Computed values

With r2SCAN+rVV10, we obtain for the reaction B-O + HBr → B-Br + H-O of one molecule with one B-O bond in BPSG dielectric containing three boron and two phosphorus atoms per 14 silicon atoms (represented by Si28B6P4O75) (at one B–O bond, 1.38 Å long, picked to give a low transition state, the attacked B bound to 3 O and the leaving O bound to 1 B and 1 Si at 127° to the bond, once reacted) (remark: the glass is a bond-switching model) a distance between the attacked B and the leaving O of 2.69 Å, a B···Br separation of the attacked centre and the guest molecule's Br of 1.95 Å, a distance of the transferred hydrogen atom from the molecule's bromine atom of 4.27 Å and a distance of the transferred hydrogen atom from the leaving oxygen atom of 0.97 Å.